Simulation summary

Sr3Au4Sb2 (C2/m) by r2SCAN+rVV10 → absorption cross section per particle volume (C_abs/V) for a small sphere immersed in water, 400 to 700 nm 18 μm²/μm³, absorption cross section per particle volume (C_abs/V) for a small sphere immersed in water, 700 to 1350 nm 6.2 μm²/μm³
YRu₄B₄ (No. 142) by r2SCAN → absorption cross section per particle volume (C_abs/V) for a small sphere immersed in water, 400 to 700 nm 12 μm²/μm³, absorption cross section per particle volume (C_abs/V) for a small sphere immersed in water, 700 to 1350 nm 3.4 μm²/μm³
TaWMo₂ (No. 44) by r2SCAN → absorption cross section per particle volume (C_abs/V) for a small sphere immersed in water, 400 to 700 nm 10 μm²/μm³, absorption cross section per particle volume (C_abs/V) for a small sphere immersed in water, 700 to 1350 nm 4.1 μm²/μm³
SrYGe₃ (No. 63) by r2SCAN → absorption cross section per particle volume (C_abs/V) for a small sphere immersed in water, 400 to 700 nm 13 μm²/μm³, absorption cross section per particle volume (C_abs/V) for a small sphere immersed in water, 700 to 1350 nm 7.1 μm²/μm³